DFT results

CoRu3 [P-6m2] by DFT-r2SCAN → maximum magnetic moment on an individual atom 1.82 Bohr magnetons, saturation magnetic polarisation J_s 0.37 T, abs(P(E_F)) 15 %, energetic preference for ferromagnetism over the lowest-lying alternative ordering 22 meV per magnetic atom
CuMgZnTe3(11-8) surface [C2/m, #12] by r²SCAN+rVV10 → surface energy σ 0.3 J m-2
GaCrO3(100) surface [C2/m, #12], slab: large by the study of adsorption in HSE06+D4 (starting from r²SCAN's structures) → adsorption energy E_ads of OH calculated using HSE06 with the D4 dispersion correction 1.12 eV
Li3CuGa4Si8O24 [C2] by DFT-HSE06 → calculated energy gap including spin-orbit interaction 3.41 eV, density ρ 3.92 g/cm³, energy above the convex hull of competing phases 56 meV/atom
PbSnSeS [Cm] by vdW-DF3-opt2 → interlayer sliding barrier 3.64 meV/Å^2
Hf3SnN2 [P63/mmc] by DFT-r2SCAN → enthalpy of formation -1.4 eV/atom
Y3AsSe3(100) surface [Pm-3m, #221] by r²SCAN+rVV10 (remark: may be polar) → surface energy σ 0.7 J m-2
La6Ti4TcSb6SiO36 [P3, #143] by DFT-r2SCAN → B_0 146 GPa
W3Mo4C5 [P-6m2, #187], copper dissolved at low concentration by DFT-r2SCAN → E_sol(Cu) 1.66 eV, ΔH_sol(Cu) at saturation 1.66 eV, lattice volume change per dissolved copper atom -2.8 Å^3, enthalpy of solution at saturation relative to that from the pure element 0.00 eV
Sc6Os6AuGa16 [Fm-3m, #225] by DFT-r2SCAN → shear modulus G 68 GPa, Young's modulus E 174 GPa
Zn2(NH2)F3 [C2, #5] by DFT-HSE06 → magnetization M 0.0 μ_B/atom
(VO)2(SeO3)3 [P21/c, #14] by DFT-r2SCAN → enthalpy of formation -1.5 eV/atom